monoclinic Li4MgPbO4 (C2/m, monoclinic); GGA-PBEsol; density of electronic states g(E) within roughly 0.2 eV on either side of the Fermi level: 0.131 states/eV per atom
rhombohedral W4IrNi (R-3m, rhombohedral); GGA-PBE; density of electronic states g(E) within roughly 0.2 eV on either side of the Fermi level: 0.914 states/eV per atom
tetragonal ZrCrN2 (P4/mmm, tetragonal); GGA-PBE; density of electronic states g(E) within roughly 0.2 eV on either side of the Fermi level: 0.369 states/eV per atom; average band velocity magnitude at EF: 5.469 10⁵ m/s; spin polarisation near the Fermi level: 27.32 %; G_VRH: 147.0 GPa; Young's modulus E in the Hill approximation: 362.5 GPa; C11: 436.0 GPa
C11b tungsten disilicide; WC; density of electronic states g(E) within roughly 0.2 eV on either side of the Fermi level: 0.090 states/eV per atom